Simulation summary

| crystal | symmetry | case | method | remark | result |
|---|---|---|---|---|---|
| Zr3C2As | P63/mmc | on the lattice of Ti3C2As | GGA-PBEsol | - | phonon-induced electrical resistivity parallel to the basal plane at room temperature 25.54 μΩ-cm; phonon resistivity ρph parallel to c at room temperature 13.52 μΩ-cm; total EPC strength λ 0.466; mean free path of electrons at room temperature 6.713 nm |
| ordered Si0.5Ge0.5O2 | #1 | +1% (100) biaxial strain, out-of-plane dimension fixed | PBEsol+D3(BJ) | - | calculated bandgap energy 4.40 eV |
| Ba2CuO2F2 | I4/mmm | +1.8% shear strain between [110] and [001] | r²SCAN | without LO-TO splitting | highest optical phonon frequency at Γ 530 cm^-1 |
| HfSnO4 | #119 | +1.6% (110) biaxial strain, out-of-plane dimension fixed | LDA | - | calculated direct band gap 3.030 eV |